Calculated properties

Compound; Case; Method; Remark; ⁷¹Ga NMR quadrupolar coupling parameter C_Q [MHz]; Electric-field-gradient (EFG) asymmetry η
amorphous InGaZnO4 (cooled at 270 K/ps); "Ga atom (bonded to 4 O; 3.71 Å from the defect) at an O vacancy holding one H (charge +1; as H on metal; the missing O was bonded to 2 In and 1 Zn; nearest metals Zn at 1.9 Å, In at 2.1 Å, In at 2.3 Å, Ga at 3.2 Å and Ga at 3.3 Å)"; r²SCAN; "such values missed their lab check; a learned potential made the glass"; 18.9; 0.86